Al3As2GaSb2 [Cm] by TM → heat of formation -0.18 eV atom⁻¹
Ba2PbBr3I3 [P-62m] by AM05 → heat of formation -1.85 eV atom⁻¹
CoPt2Cu [P4/mmm] by r²SCAN → heat of formation -0.18 eV atom⁻¹
Sr2MoWO6 [C2/m] by MS1 (remark: doubtful) → heat of formation -2.42 eV atom⁻¹
BaGa4 [I4/mmm] by GGA-PBEsol → heat of formation -0.49 eV atom⁻¹
CuPt2 [Cmcm] by WC (remark: doubtful: it includes the strain energy of another functional's geometry) → heat of formation -0.10 eV atom⁻¹
Zr3ScIr6In4 [Pm] by MACE-MPA-0 (machine-learned potential) → heat of formation -0.61 eV atom⁻¹
Br2S2Zr [P-1] by rev-vdW-DF2 (remark: doubtful: it includes the strain energy of another functional's geometry) → heat of formation -1.46 eV atom⁻¹
CaLa2Ag6 [P6/mmm] by GGA-PBEsol → heat of formation -0.25 eV atom⁻¹
Hg2Mg2Zn2SSe5 [Cm] by GGA-PBEsol → heat of formation -0.68 eV atom⁻¹
Fe3MnNi2 [P4mm] by r²SCAN (remark: doubtful: it relaxed to a cell whose proportions differ from the given one's by over 8%) → heat of formation -0.05 eV atom⁻¹
AsIn3P2 [Pm] by mBEEF (remark: doubtful: it includes the strain energy of another functional's geometry) → heat of formation -0.31 eV atom⁻¹